Simulation summary

amorphous In-Ga-Zn oxide (In:Ga:Zn = 2:3:1), O atom (bonded to 2 In and 1 Ga; 2.21 Å from the defect) at interstitial H (charge +1; as a hydroxyl; nearest metals Ga at 2.5 Å, In at 2.6 Å, In at 2.8 Å, In at 2.8 Å and In at 3.1 Å) by r2SCAN (remark: such values missed their lab check; a learned potential made the glass) → electric quadrupole coupling constant C_Q of the O-17 nucleus 3.25 MHz, EFG asymmetry parameter η 0.58
amorphous In-Ga mixed oxide with a molar In-to-Ga ratio of 1:5, O atom (bonded to 3 In and 1 Ga; 3.13 Å from the defect) at an O vacancy holding two H (charge +2; as one H on metal and a hydroxyl; the missing O was bonded to 1 In and 2 Ga; nearest metals Ga at 1.8 Å, Ga at 1.9 Å, In at 2.3 Å, Ga at 3.1 Å and Ga at 3.3 Å) by LAK on r2SCAN geometries (remark: such values missed their lab check; a learned potential made the glass) → electric quadrupole coupling constant C_Q of the O-17 nucleus 2.39 MHz